Task: estimate the r2SCAN+rVV10 result for the (11-20)-plane 180° domain wall of wz-BN (the armchair inversion boundary, at +2% biaxial strain across the polar axis).
Answer: mean B bond length in the bulk-like region of a domain 1.583 angstrom, avg. B bond length, DW region 1.576 angstrom and mean bond length lav of B at the top of the barrier to domain-wall motion 1.572 angstrom